Computed values

We ran r2SCAN+rVV10 on Al2GeBr8 (space group C2/m) and found that its F_vib including zero-point energy at 50 K is 25 meV per atom, its F_vib including zero-point energy at 100 K is 16 meV per atom, its F_vib including zero-point energy at 200 K is -13 meV per atom, its F_vib including zero-point energy at 298 K is -53 meV per atom, its F_vib including zero-point energy at 600 K is -219 meV per atom and its F_vib including zero-point energy at 1000 K is -499 meV per atom. We ran r²SCAN on sulvanite-type Cu3TaSe4 (space group P-43m) and found that its F_vib including zero-point energy at 50 K is 27 meV per atom, its F_vib including zero-point energy at 100 K is 23 meV per atom, its F_vib including zero-point energy at 200 K is 1 meV per atom, its F_vib including zero-point energy at 298 K is -32 meV per atom, its F_vib including zero-point energy at 600 K is -176 meV per atom and its F_vib including zero-point energy at 1000 K is -427 meV per atom. When stannite SnCdCu₂Te₄ is calculated with r2SCAN+rVV10, the F_vib including zero-point energy at 50 K is 20 meV per atom, the F_vib including zero-point energy at 100 K is 13 meV per atom, the F_vib including zero-point energy at 200 K is -15 meV per atom, the F_vib including zero-point energy at 298 K is -55 meV per atom, the F_vib including zero-point energy at 600 K is -222 meV per atom and the F_vib including zero-point energy at 1000 K is -502 meV per atom. We ran r2SCAN+rVV10 on orthorhombic ScSe₃ (space group #63) and found that its F_vib including zero-point energy at 50 K is 27 meV per atom, its F_vib including zero-point energy at 100 K is 23 meV per atom, its F_vib including zero-point energy at 200 K is 2 meV per atom, its F_vib including zero-point energy at 298 K is -30 meV per atom, its F_vib including zero-point energy at 600 K is -171 meV per atom and its F_vib including zero-point energy at 1000 K is -419 meV per atom. We ran r2SCAN+U on triclinic Sn₂FeMgO₆ (space group #1) and found that its F_vib including zero-point energy at 50 K is 67 meV per atom, its F_vib including zero-point energy at 100 K is 66 meV per atom, its F_vib including zero-point energy at 200 K is 58 meV per atom, its F_vib including zero-point energy at 298 K is 44 meV per atom, its F_vib including zero-point energy at 600 K is -38 meV per atom and its F_vib including zero-point energy at 1000 K is -201 meV per atom. We ran r²SCAN on tetragonal Pd₅HfSi (space group #123) and found that its F_vib including zero-point energy at 50 K is 31 meV per atom, its F_vib including zero-point energy at 100 K is 28 meV per atom, its F_vib including zero-point energy at 200 K is 9 meV per atom, its F_vib including zero-point energy at 298 K is -20 meV per atom, its F_vib including zero-point energy at 600 K is -153 meV per atom and its F_vib including zero-point energy at 1000 K is -388 meV per atom. We ran r²SCAN on ErSF (space group P4/nmm) and found that its F_vib including zero-point energy at 50 K is 41 meV per atom, its F_vib including zero-point energy at 100 K is 39 meV per atom, its F_vib including zero-point energy at 200 K is 25 meV per atom, its F_vib including zero-point energy at 298 K is 1 meV per atom, its F_vib including zero-point energy at 600 K is -113 meV per atom and its F_vib including zero-point energy at 1000 K is -322 meV per atom. We ran r2SCAN+U on rhombohedral MoAlIn₂O₆ (space group #146) and found that its F_vib including zero-point energy at 50 K is 69 meV per atom, its F_vib including zero-point energy at 100 K is 68 meV per atom, its F_vib including zero-point energy at 200 K is 60 meV per atom, its F_vib including zero-point energy at 298 K is 46 meV per atom, its F_vib including zero-point energy at 600 K is -35 meV per atom and its F_vib including zero-point energy at 1000 K is -196 meV per atom. We ran r²SCAN on double perovskite MgLa₂GeO₆ and found that its F_vib including zero-point energy at 50 K is 63 meV per atom, its F_vib including zero-point energy at 100 K is 62 meV per atom, its F_vib including zero-point energy at 200 K is 52 meV per atom, its F_vib including zero-point energy at 298 K is 35 meV per atom, its F_vib including zero-point energy at 600 K is -55 meV per atom and its F_vib including zero-point energy at 1000 K is -229 meV per atom. When La2YScO6 (space group P21/c) is calculated with r²SCAN, the F_vib including zero-point energy at 50 K is 54 meV per atom, the F_vib including zero-point energy at 100 K is 52 meV per atom, the F_vib including zero-point energy at 200 K is 41 meV per atom, the F_vib including zero-point energy at 298 K is 21 meV per atom, the F_vib including zero-point energy at 600 K is -78 meV per atom and the F_vib including zero-point energy at 1000 K is -266 meV per atom. We ran r2SCAN+rVV10 on NaAlI4 (space group Pnma) and found that its F_vib including zero-point energy at 50 K is 18 meV per atom, its F_vib including zero-point energy at 100 K is 8 meV per atom, its F_vib including zero-point energy at 200 K is -26 meV per atom, its F_vib including zero-point energy at 298 K is -72 meV per atom, its F_vib including zero-point energy at 600 K is -257 meV per atom and its F_vib including zero-point energy at 1000 K is -561 meV per atom. We ran r2SCAN+U on monoclinic Co₃Se₄O₁₀Cl₂ (space group #12) and found that its F_vib including zero-point energy at 50 K is 59 meV per atom, its F_vib including zero-point energy at 100 K is 57 meV per atom, its F_vib including zero-point energy at 200 K is 44 meV per atom, its F_vib including zero-point energy at 298 K is 23 meV per atom, its F_vib including zero-point energy at 600 K is -80 meV per atom and its F_vib including zero-point energy at 1000 K is -271 meV per atom.